Computed values

We ran HSE06 on r2SCAN geometries on 30° Shockley partial dislocation with an O interstitial in C (Fd-3m, no. 227) (Burgers vector 1/6⟨112⟩, line along ⟨110⟩, glide plane (111), core structure: glide set, with its core atoms paired along the line, one defect per 10.1 Å of line) (remark: the same calculation in r2SCAN missed its lab check in Si) and found that its binding energy to the dislocation (positive if they attract, charge 0) is 4.98 eV.

We ran RPBE on PBEsol geometries on Rh-site Pt impurity at the edge dislocation (b = 1/2⟨110⟩) in Rh (Fm-3m, no. 225) (dislocation with b = 1/2⟨110⟩ lying along ⟨112⟩ in the (111) slip plane, defect–image distance 9.3 Å along the line) (remark: the same calculation in r2SCAN missed its lab check in other metals) and found that its binding energy to the dislocation (positive if they attract) is 0.12 eV.

We ran r2SCAN meta-GGA on O_As at the As core of the Frank partial bounding an intrinsic stacking fault in AsGa (F-43m, no. 216) ((111) stacking fault bounded by a 1/3⟨111⟩ partial running along ⟨110⟩, minimum-energy core found, linear defect density 1 per 16.0 Å) (remark: this method missed its lab check in Si; the clean core has a lower form, which was corrected for; includes the potential of a charged line, which depends on the cell) and found that its binding energy to the dislocation (positive if they attract, charge +1) is 1.80 eV and its binding energy to the dislocation (positive if they attract, charge -1) is 1.95 eV.

We ran r2SCAN meta-GGA on In_Si at the C core of the vacancy-type Frank partial in CSi (P6<sub>3</sub>mc, no. 186) (4H polytype, b = 1/4[0001], u = ⟨11-20⟩, stacking-fault plane (0001), lowest-energy core model found, linear defect density 1 per 12.3 Å) (remark: this method missed its lab check in Si) and found that its binding energy to the dislocation (positive if they attract, Fermi level 0.57 eV above the valence band) is 2.77 eV and its binding energy to the dislocation (positive if they attract, Fermi level 1.74 eV above the valence band) is 1.78 eV.

We ran dielectric-dependent r2SCAN hybrid on r2SCAN geometries on C on Al's site at the threading edge (a-type) dislocation in AlN (P63mc) (Burgers vector 1/3⟨11-20⟩, line along [0001], glide plane (1-100), core structure: 4 ring, one defect per 10.0 Å of line) (remark: the same calculation in r2SCAN missed its lab check in Si; the clean core has a lower form, which was corrected for; the core shifts or is rebuilt, so it depends on the defects' spacing) and found that its binding energy to the dislocation (positive if they attract, charge +1) is 5.27 eV.

When Ca on Ga's site at the threading edge (a-type) dislocation in GaN (P63mc) (Burgers vector 1/3⟨11-20⟩, line along [0001], glide plane (1-100), core structure: 5/7 ring, one defect per 10.4 Å of line) is calculated with r2SCAN meta-GGA (remark: this method missed its lab check in Si), the binding energy to the dislocation (positive if they attract, Fermi level 51% of the way up the gap, charge 0 at the core and -1 in the bulk) is 2.09 eV, the binding energy to the dislocation (positive if they attract, charge 0) is 3.15 eV and the binding energy to the dislocation (positive if they attract, charge -1) is 2.03 eV.

When S_Te substitutional defect at a 30° Shockley partial with Te core in TeZn (F-43m, no. 216) (dislocation with b = 1/6⟨112⟩ and u = ⟨110⟩ on the (111) slip plane, lowest-energy core found, one defect per 17.3 Å of dislocation) is calculated with r2SCAN meta-GGA (remark: this method missed its lab check in Si), the binding energy to the dislocation (positive if they attract, Fermi level 0.44 eV above the valence band) is 0.39 eV and the binding energy to the dislocation (positive if they attract, Fermi level 1.64 eV above the valence band) is 0.30 eV.

When Cu_i at the 30° Sb-core Shockley partial in AlSb (F-43m, no. 216) (Burgers vector 1/6⟨112⟩, line along ⟨110⟩, glide plane (111), core structure: glide set, with its core atoms paired along the line, one defect per 17.5 Å of line) is calculated with dielectric-dependent r2SCAN hybrid on r2SCAN geometries (remark: the same calculation in r2SCAN missed its lab check in Si; the clean core has a lower form, which was corrected for; includes the potential of a charged line, which depends on the cell), the binding energy to the dislocation (positive if they attract, Fermi level at mid-gap, charge -1 at the core and +1 in the bulk) is 1.32 eV.